Calculated properties

(cyclopentadienyl)tris(dimethylamido)hafnium adsorbed on a full inhibitor layer of acetylacetone (enol) (bound by Hacac → C5H7O2* + ½ H2; 2.5 per nm²), less one molecule per cell, on bare Ru(0001) (1.57 nm² cell) was studied in transition-state theory on optB88-vdW//r2SCAN+rVV10 (remark: not checked against measurements; with estimated vibrations), where its activation energy for molecular desorption from the Arrhenius equation at 250 °C equals 1.13 eV, its log10 of the first-order rate constant for molecular desorption in s⁻¹ at 150 °C equals 5.6, its log10 of the first-order rate constant for molecular desorption in s⁻¹ at 250 °C equals 8.2 and its log10 of the first-order rate constant for molecular desorption in s⁻¹ at 350 °C equals 9.9.